{"formula": "(110)-oriented silicon with hydrogen surface termination outside the reaction site", "case": "band of the Si-H stretch of SiH bonded to three Si (4 modes per cell) at the reacting site after the step GeCl4(g) → GeCl3* + Cl* (at two bonded surface atoms (bare Si and bare Si)), supercell cross-section 1.3 nm²", "xc": "rev-vdW-DF2", "remark": "the product may have lower forms", "intensity-weighted harmonic frequency ΣI_iω_i/ΣI_i [cm-1]": 2114}
{"formula": "CdSe (cadmium(II) selenide)", "sg": "P63mc, no. 186", "case": "wurtzite, uniaxial tension along [10-10], all other stress components relaxed", "xc": "RPBE", "remark": "not checked against measurements", "engineering tensile strain at peak stress [%]": 14.4}